{"compound": "SrCaNI", "space_group": "P-6m2, #187", "system": "P3m1 ordering, 100% unlike pairs", "method": "r2SCAN meta-GGA", "energy relative to the ordered P63mc structure [meV/atom]": 0.323}
{"compound": "SbSeBr (antimony selenobromide)", "space_group": "P3m1, #156", "system": "P3m1 ordering, 25% unlike pairs", "method": "PET-OMat-S (machine-learned potential)", "remark": "doubtful: it includes the strain energy of another functional's geometry", "energy relative to the ordered P63mc structure [meV/atom]": 154.7}